DFT results

near-interfacial V_O in an amorphous La2O3/SiO2 bilayer, both layers amorphous, 0.8 Å from interface 2 in a-La2O3, coordinated by 3 La and 1 Si, E_F at the a-La2O3 VBM, chemical potential referenced to O2 molecules by HISS (remark: one site in one model; a nearby site is lower; a lower state of another sort isn't counted; a lower structure may be missing; not checked against measurements) → formation energy (charge +2) 1.29 eV
Al(CH3)2/RuAl(100) (Al termination, CH3 precoverage 6.5 nm⁻²), 1.07 nm² of surface per periodic cell by r2SCAN+rVV10//rev-vdW-DF2 (remark: the same calculation in rev-vdW-DF2 missed its lab check on clean surfaces; the layer rearranges into a higher form than its reference, and a lower one may exist; an adsorbed state may be short-lived) → formation energy (against Al(s), CH4(g) and H2(g)) 1.39 eV, change in adsorption energy from the clean surface (positive if weaker) 0.51 eV
SiH3 adsorbed on Si-terminated tetragonal MoSi2(112) precovered with 1.8 C6H6 per nm², 1.65 nm² cell by r2SCAN+rVV10//rev-vdW-DF2 (remark: the same calculation in rev-vdW-DF2 missed its lab check on clean surfaces; an adsorbed state may be short-lived) → formation energy (against SiH4(g) and H2(g)) -0.60 eV
Rh(C2H4)2Cp adsorbed on Rh(211) precovered with 7.9 O per nm², 1.78 nm² of surface per periodic cell by r2SCAN+rVV10//rev-vdW-DF2 (remark: the same calculation in rev-vdW-DF2 missed its lab check on clean surfaces; the slab's lower magnetic state isn't used) → formation energy (against Rh(C2H4)2Cp(g)) -1.46 eV, change in adsorption energy from the clean surface (positive if weaker) 2.04 eV